First-principles data

Crystal & Space group & System & Functional & Remark & Result \\
\hline
am-In2O3 & - & O atom (bonded to 3 In; 3.31 Å from the defect) (the higher in coupling of 2 such) at interstitial H (charge +1; as a hydroxyl; nearest metals In at 2.7 Å, In at 2.7 Å, In at 2.7 Å, In at 3.2 Å and In at 3.8 Å) & HSE06 on r2SCAN geometries & such values missed their lab check; a learned potential made the glass; the structure isn't a minimum in HSE06 & ¹⁷O NMR quadrupolar coupling parameter C_Q 5.26 MHz \\
the reaction CH3CH2I* → CH3CHI* + H* on Rh(111) precovered with 1.9 acac per nm² & - & 1.57 nm² cell, acac: acetylacetonate & optB88-vdW//rev-vdW-DF2 & the same calculation in rev-vdW-DF2 missed its lab check on clean surfaces' barriers; any barrier to entering the layer is left out & transition-state energy referenced to the vapour-phase reactant -0.28 eV \\
AlTiN2 & I41/amd, tetragonal & osmium replacing nitrogen (Os_N), ordered alloy & RPBE on r2SCAN geometries & not checked against measurements & E_sol(Os) vs. bulk Os and N2 8.98 eV \\
silicon nitride wet-etch step in which aqueous HF with HCl breaks the Si-N bond of the model cluster Si(NHSiH3)(NH2)2-NHSiH3 & - & associative reaction path, 1 M etchant as a preformed complex, 3 added explicit waters & LC-ωPBE-D3(BJ)/SMD//B3LYP-D4 & this method missed its lab check & Gibbs free energy of the third intermediate (adduct) relative to the separated reactants at 25 °C -129.7 kJ/mol; Gibbs free energy of the fourth transition state (Si-N bond cleavage) relative to the separated reactants at 25 °C -114.8 kJ/mol; ΔG_PC relative to isolated reactants (T = 25 °C) -130.5 kJ/mol \\